CoNi₂(001) surface in Immm, film 14.7 angstroms in thickness | HISS (remark: doubtful: the cells may be in different spin or electronic states, so their differences needn't come from the stated change) | net moment 1.2 μB per atom
F₄KSm(001) surface in Pnma, film 7.7 angstroms in thickness | HSEsol | electron affinity 2.3 eV